At the DFT (PBEsol) level, GeSiCSn in Pmn2₁, orthorhombic (under uniaxial strain of +3% in the [100] direction, other dimensions fixed) shows a density of states within about 0.2 eV of the Fermi level of 0.281 states/eV per atom and a uniaxial stress, positive in tension of 5.712 GPa. At the DFT (r2SCAN) level, Ti3Pb in P63/mmc (+2.4% biaxial strain in the (0001) plane) shows a density of states within about 0.2 eV of the Fermi level of 1.143 states/eV per atom, an energy relative to the unstrained cell of 12.41 meV/atom and a mean in-plane stress, positive in tension of 4.523 GPa. At the AM05 level, rock-salt AgF in Fm3̄m, cubic (remark: doubtful) shows a density of states within about 0.2 eV of the Fermi level of 0.160 states/eV per atom. According to PW91, TiHf₂Si₆ in C222, orthorhombic (fixed TiTa₂Si₆ cell) has a density of states within about 0.2 eV of the Fermi level of 0.374 states/eV per atom. At the DFT (r2SCAN) level, TiMo₇ in P2/m, monoclinic ([100]–[010] shear strain: +5.4%) shows a density of states within about 0.2 eV of the Fermi level of 0.526 states/eV per atom, an energy relative to the unstrained cell of 18.53 meV/atom and a shear stress of 6.791 GPa. According to DFT (PBEsol), VTa in R3̄m, rhombohedral has a density of states within about 0.2 eV of the Fermi level of 1.790 states/eV per atom and a mean Fermi velocity of 3.626 10⁵ m/s. At the SCAN level, InBGe in P6₃/mmc, hexagonal (remark: doubtful: the k-mesh, or the interpolation on it, may be too coarse) shows a density of states within about 0.2 eV of the Fermi level of 0.266 states/eV per atom. According to DFT (r2SCAN), Mo₃NbC₃Si in Immm, orthorhombic (fixed Ta₃NbC₃Si cell) has a density of states within about 0.2 eV of the Fermi level of 0.735 states/eV per atom. At the vdW-DF-cx level, Au₂CuSn in Pmm2, orthorhombic shows a density of states within about 0.2 eV of the Fermi level of 0.287 states/eV per atom. According to DFT (PBE), Ta2MoC3 in I4/mmm (-3% uniaxial strain along [100]) has a density of states within about 0.2 eV of the Fermi level of 0.381 states/eV per atom, an energy relative to the unstrained cell of 15.51 meV/atom and a uniaxial stress, positive in tension of -15.13 GPa. At the DFT (PBE) level, NbWSi₄ in Amm2, orthorhombic shows a density of states within about 0.2 eV of the Fermi level of 0.570 states/eV per atom. At the DFT (PBE) level, Cd3B2Si3C2 in P-6m2 shows a density of states within about 0.2 eV of the Fermi level of 0.257 states/eV per atom. According to DFT (PBEsol), anatase-type IrO₂ has a density of states within about 0.2 eV of the Fermi level of 0.592 states/eV per atom. At the WC level, ZnPt in Pm-3m shows a density of states within about 0.2 eV of the Fermi level of 0.460 states/eV per atom. At the DFT (PBE) level, MoFeB₈ in C2/m, monoclinic (-1.5% axial strain in the [010] direction) shows a density of states within about 0.2 eV of the Fermi level of 0.117 states/eV per atom, an energy relative to the unstrained cell of 2.658 meV/atom and a uniaxial stress, positive in tension of -6.945 GPa. At the DFT (PBE) level, Co₈CN in Fm3̄m, cubic shows a density of states within about 0.2 eV of the Fermi level of 1.366 states/eV per atom, a spin polarisation near the Fermi level of -76.65 % and a largest spin moment on one atom of 2.008 μB.